Calculated properties

When TaN (space group Fm-3m) (in tension along [111], other stresses relaxed) is calculated with PBEsol (remark: in r2SCAN the structure is unstable, or nearly so, even before it's strained), the σ_true at 60% tensile strain is 100.7 GPa.